First-principles data

Mn migration along the Σ9 (114)[1$\bar{1}$0] symmetrical tilt grain boundary in fcc Cu / r2SCAN (remark: this method missed its lab check; may depend on the cell's width) / E$_{m}$^[1$\bar{1}$0] (Mn interstitial/interstitialcy) 0.46 eV / E$_{m}$^[22$\bar{1}$] (Mn interstitial/interstitialcy) 1.02 eV
a Si dangling bond (backed by two O and one Si) near the interface of SiO2 on Si(110), 1.4 Å into the amorphous SiO2 from interface 1, total charge 0, reaction: Si-H + NH3 → Si-NH2 + H2 / HISS (remark: one path at one site in one model; an end point may not be fully relaxed; the path dips below its start; not checked against measurements) / energy difference between final and initial states, E$_{f}$ − E$_{i}$ -1.21 eV